DFT results

compound; symmetry; system; method; result; experiment
CsCl-type RbCl; -; (110) plane strained biaxially by +1%, remaining dimensions unchanged; GGA-PBEsol; "lowest optical phonon at the zone centre (negative if imaginary) 91.75 cm⁻¹; mean electronic relative permittivity 2.723"; unstrained RbCl (phase not stated): electronic permittivity = 2.19 (4 K)
Ni3Cu3Sn2; Pmm2; -; MACE-MPA-0 (machine-learned potential); lowest optical phonon at the zone centre (negative if imaginary) 94.62 cm⁻¹; -
rhombohedral MgZnO2; No. 166; biaxial ε∥ = +1.6%, (0001) plane; MACE-MPA-0 (machine-learned potential); lowest optical phonon at the zone centre (negative if imaginary) 147.3 cm⁻¹; -
CsK3Cl4; Pm-3m; -; GGA-PBE; lowest optical phonon at the zone centre (negative if imaginary) 35.12 cm⁻¹; -
tetragonal Ba2RuTaO6; No. 123; -; PET-OMat-S (machine-learned potential); lowest optical phonon at the zone centre (negative if imaginary) 92.15 cm⁻¹; -
cubic Ca6BiSbN2; No. 225; -; LDA; lowest optical phonon at the zone centre (negative if imaginary) 80.36 cm⁻¹; -
greenockite (CdS); -; under +2.25% shear between [11-20] and [0001]; PBE+D3(BJ); lowest optical phonon at the zone centre (negative if imaginary) 36.59 cm⁻¹; -
CoIrTi2CuAl5; Pm; -; SevenNet-0 (machine-learned potential); lowest optical phonon at the zone centre (negative if imaginary) 54.41 cm⁻¹; -
Cs2PbCl3I3; R3m; -; SevenNet-l3i5+D3(BJ) (machine-learned potential); lowest optical phonon at the zone centre (negative if imaginary) 12.42 cm⁻¹; -
rhombohedral Li2BiNbO6; No. 148; -; GGA-PBE; lowest optical phonon at the zone centre (negative if imaginary) 108.8 cm⁻¹; -
hexagonal HgS; No. 186; -; GGA-PBEsol; lowest optical phonon at the zone centre (negative if imaginary) 22.43 cm⁻¹; -
tetragonal NaLaO2; No. 141; -; GGA-PBE; lowest optical phonon at the zone centre (negative if imaginary) 79.93 cm⁻¹; -
MnCoNi2; C2/m; -; SevenNet-l3i5 (machine-learned potential); lowest optical phonon at the zone centre (negative if imaginary) 123.7 cm⁻¹; -
hexagonal BAlN2; No. 187; -; GGA-PBE; lowest optical phonon at the zone centre (negative if imaginary) -277.4 cm⁻¹; -
hexagonal TaNbS4; No. 187; (0001) plane strained biaxially by +2.4%, remaining dimensions unchanged; rVV10; lowest optical phonon at the zone centre (negative if imaginary) 26.57 cm⁻¹; -
hexagonal AsI3; No. 173; at the lattice parameters of PI3; r2SCAN+D3(BJ); lowest optical phonon at the zone centre (negative if imaginary) 31.33 cm⁻¹; -